Simulation summary

| Formula | Method | Remark | Energy of the transition state relative to the gas-phase reactant [eV] |
|---|---|---|---|
| TiI4* decomposition to TiI3* + I* on the Si termination of C49-TiSi2(021) in the a < c < b cell setting | RPBE//rev-vdW-DF2 | the saddle has no imaginary mode on a rigid slab; the surface itself rearranges; it probably has a faster way to split | -0.09 |